Simulation summary

baddeleyite-type hafnium dioxide, (V$_{O}$–V$_{O}$) defect complex, charge +1, spin 1/2, on the O site with 4 Hf at a mean 2.20 Å and the O site with 3 Hf at a mean 2.08 Å, about C1 symmetry, nucleus: Hf with 6 O at 2.03 to 2.23 Å, 5.19 Å from the atom with the most spin | PBEsol on HSE06 geometries (remark: hardly checked against measurements for such a metal; the orbital term is left out, and may be large; the isotropic part lacks core polarization) | isotropic ¹⁷⁷Hf hyperfine coupling a 10.7 MHz | axial ¹⁷⁷Hf hyperfine coupling b (A∥ = a + 2b) 1.67 MHz
monoclinic HfZrO$_4$ (hafnium zirconate) (space group #7), La$_{Zr}$, polar orthorhombic phase, Hf and Zr in alternate (001) planes, charge +1, spin 1, about C1 symmetry, nucleus: Hf with 7 O at 2.02 to 2.31 Å, 5.14 Å from the atom with the most spin | PBEsol on HSE06 geometries (remark: a lower, rearranged state exists; the defect's images may have set the spin's place; the isotropic part lacks core polarization) | isotropic ¹⁷⁷Hf hyperfine coupling a -8.63 MHz | axial ¹⁷⁷Hf hyperfine coupling b (A∥ = a + 2b) -0.46 MHz
Si (elemental silicon), Hf$_{i}$, charge 0, spin 1, about C3v symmetry, nucleus: Hf with 10 Si at 2.47 to 2.82 Å, part of the defect and with the most spin | r2SCAN on HSE06 geometries (remark: hardly checked against measurements for such a metal; the ground state is unsure; sensitive to the k-mesh; rough, as it's sensitive to the k-mesh; the orbital term is left out, and may be large; the isotropic part lacks core polarization) | isotropic ¹⁷⁷Hf hyperfine coupling a 6.61 MHz | axial ¹⁷⁷Hf hyperfine coupling b (A∥ = a + 2b) -1.40 MHz
HfSiO4 (space group I41/amd), Si on Hf's site, charge +2, spin 1, about C1 symmetry, nucleus: Hf with 8 O at 2.05 to 2.56 Å, 4.07 Å from the atom with the most spin | HSE06 (remark: a lower, rearranged state exists; the isotropic part lacks core polarization) | isotropic ¹⁷⁷Hf hyperfine coupling a -8.08 MHz | axial ¹⁷⁷Hf hyperfine coupling b (A∥ = a + 2b) 0.27 MHz